Calculated properties

Q: What does r2SCAN give for N on Si's site near the interface of SiO2 on Si0.75Ge0.25(001) strained to Si (2.4 Å deep in Si0.75Ge0.25, measured from interface 1) (remark: one site in one model; shallow levels aren't counted; includes a wider rearrangement of the stack)?
A: The equilibrium trap charge state with the Fermi level at Ev of Si0.75Ge0.25 is 0.00 e and the stable charge q at the Si0.75Ge0.25 conduction-band edge Fermi level position is -1 e.